{"formula": "Sb in place of one Si atom 2.5 Å below the Si-terminated tetragonal MoSi2(112) surface", "xc": "rev-vdW-DF2", "remark": "this method missed its lab check on pure metals", "substitution energy (Sb taken from gaseous SbH3 minus 3/2 H2, Si returned to solid Si) [eV]": 0.55, "segregation energy (from the like site 4.4 Å deep, negative if this site is favored) [eV]": 0.27}
{"formula": "a free-standing (001) film of 6 cation layers cut from tetragonal (P42/nmc) ZrO2", "case": "indexed on a 3.6 × 3.6 × 5.2 Å cell, with 1 HCl taken up on each face per 26 Å² cell", "xc": "r²SCAN+rVV10", "remark": "not checked against measurements; the film left that phase as it relaxed, and what it became depends on the search", "mean cation Bader charge in cation layer 1 (counted from the surface, mean of both faces) [e]": 2.62, "mean cation Bader charge in cation layer 2 (counted from the surface, mean of both faces) [e]": 2.67, "mean cation Bader charge in cation layer 3 (counted from the surface, mean of both faces) [e]": 2.67}
{"formula": "dissociative electron attachment to gas-phase GeF2Br yielding Br⁻ and GeF2", "xc": "r²SCAN-D4//ωB97X-D3(BJ)", "remark": "not checked against measurements", "thermochemical threshold energy at 0 K [eV]": -1.97}
{"formula": "Fe adatom on a free-standing 1T-ZrS2 monolayer containing a single top-layer S vacancy", "xc": "rev-vdW-DF2 on r²SCAN+rVV10 geometries", "remark": "not checked against measurements", "barrier to pass through the sheet from where it lands (from above) [eV]": 1.15, "barrier to pass through the sheet from where it lands (from below) [eV]": 1.99}
{"formula": "O3 on amorphous InGaZnO4 with 6.9 OH/nm²", "case": "molecular adsorption, coverage 0.86 nm⁻²", "xc": "RPBE-D3//r²SCAN+rVV10", "remark": "not checked against measurements; one small patch, and a learned potential made the glass; the surface is metastable, as it has a lower form; a bond of the surface opens", "adsorption energy (negative if bound) [eV]": -0.42}
{"formula": "fluorine interstitial in the subsurface region of Cu(111)", "case": "5 F adatoms per cell (9.9 nm⁻²), the most weakly bound one moved to its preferred site between 2.15 and 4.3 Å deep while the rest remain adsorbed", "xc": "rev-vdW-DF2", "remark": "a host atom moved far off its site; metastable, as a structure with a displaced host atom lies lower", "height of F above the clean surface's top atoms [Å]": -2.39, "distance from F to the nearest Cu [Å]": 2.00, "distance from F to the nearest other F of the layer [Å]": 4.23, "Bader charge of F [e]": -0.74}
{"formula": "monoclinic HfO2", "sg": "No. 14", "case": "pair made of H at an interstitial site and a Sr atom occupying a Hf lattice site, charge -1, C1 symmetry, local vibrational mode: the 2nd highest of 2, a bend or wag of H across its bond to O", "xc": "HSE06 at r²SCAN's lattice", "harmonic wavenumber [cm-1]": 904}
{"formula": "gas-phase reaction Mo(CH2CHCH2)Cp(CO)2 → Mo(CH2CHCH2)(CO)2 + Cp", "xc": "ωB97M-V//PBE0-D3(BJ)", "remark": "not checked against measurements; a ground state's spin is unsure", "reaction enthalpy at 298 K [kJ/mol]": 478.8}
{"formula": "wurtzite GaN with Er on 41.7% of the cation sites", "case": "stress-free, one quasi-random Ga28Er20N48 cell", "xc": "r²SCAN", "remark": "not checked against measurements", "static permittivity perpendicular to c (at fixed strain)": 11.42, "static permittivity along c (at fixed strain)": 14.07}
{"formula": "reaction [AlF2(H2O)4]⁺(aq) ⇌ [AlF2(OH)(H2O)3](aq) + H⁺(aq)", "xc": "ωB97M-V/C-PCM//B3LYP-D4 with no outer waters and a literature proton hydration energy", "remark": "the same calculation in ωB97M-V/SMD missed its lab check", "pKa at 25 °C": 2.8}
{"formula": "(101) surface of α-cristobalite SiO2 with a single-silanol density of 4.9 nm⁻²", "case": "Hf atom (in C12H30HfN3; bonded to 3 N, and to 2 O of the surface) of the adsorbed product of the step O-H* + Hf(NEt2)4 → O-Hf(NEt2)3* + HNEt2, areal coverage of 0.61 per square nanometer", "xc": "r²SCAN+rVV10", "remark": "the product may have lower forms", "shortest bond length Hf-N [Å]": 2.02, "longest bond length Hf-N [Å]": 2.12, "shortest bond length Hf-O (to the surface) [Å]": 1.99, "longest bond length Hf-O (to the surface) [Å]": 2.52, "height above the adsorbate-free surface's top heavy atom [Å]": 1.4}
{"formula": "rutile-structured TiO2 with Ti-site Hf substitution (1 in 8 f.u.)", "case": "(101) layer lattice-matched to MoO2 by in-plane strain, P1 symmetry", "xc": "r²SCAN+rVV10", "remark": "not checked against measurements; for one orientation of the dopants", "strain energy relative to the stress-free cell [meV per formula unit]": 67.9, "mean in-plane stress (positive if tensile) [GPa]": 8.8, "strain imposed on the film's plane through the basal lattice constant (positive if tensile) [%]": 4.92, "strain imposed on the film's plane through lattice constant c (positive if tensile) [%]": -6.90}